Simulation summary

A sheet of HAlO2 (Cmc21) (3 layers) was studied in PBE+D3(BJ), where its separation of the outermost nuclei along the surface normal equals 17.25 angstrom and its average spacing between adjacent layers equals 5.968 angstrom.
cubic CdO(110) (Fm-3m, cubic) (10.0 Å film) was studied in PBEsol (remark: doubtful), where its D(E) averaged from about 0.2 eV below to about 0.2 eV above EF equals 0.119 states/eV per atom.
The (11-20) surface of ZnSiN2 (R3m) (4.6 Å film) was studied in PBE, where its electron affinity equals 4.52 eV.
Neutral V(I) in cubic Cs2SnI6 (Fm-3m, cubic) (36-atom cell, from the pure elements) was studied in r2SCAN, where its formation enthalpy equals 0.94 eV.
Within LDA, tetragonal TiMo4 (I4/m, tetragonal) (remark: doubtful: it includes the strain energy of another functional's geometry) is found to have an E_f of -0.12 eV atom⁻¹.
rhombohedral InGa6As2Sb5 (R3m, rhombohedral) was studied in vdW-DF-cx (remark: doubtful: it includes the strain energy of another functional's geometry), where its E_f equals -0.15 eV atom⁻¹.
orthorhombic VTaO4 (Pmma, orthorhombic) was studied in r2SCAN, where its D(E) averaged from about 0.4 eV below to about 0.4 eV above EF equals 0.159 states/eV per atom, its degree of spin polarisation around EF equals 94.03 % and its largest local magnetic moment (spin contribution) equals 1.727 Bohr magnetons.
Within PBE, monoclinic TiGeSi(001) (C2/c, monoclinic) (6.5 Å film) (remark: doubtful: it includes the strain energy of another functional's geometry) is found to have a γ_surf of 1.63 J/m2.